First-principles data

Task: estimate the DFT-PBEsol result for Cd substituting for Sn (7-fold site) in Co3Sn7 (space group Im-3m) (1 in 28).
Answer: N(E) within ~0.4 eV of E$_F$ 0.446 states/eV per atom

Q: What does AM05 give for a neutral vacancy on the Se sublattice in BiBa$_4$Se$_2$ (space group No. 141) (supercell size: 28 atoms) (remark: doubtful: the average over energy may be far from the value at the Fermi level itself, and can even change the other way)?
A: The N(E) within ~0.4 eV of E$_F$ is 0.696 states/eV per atom.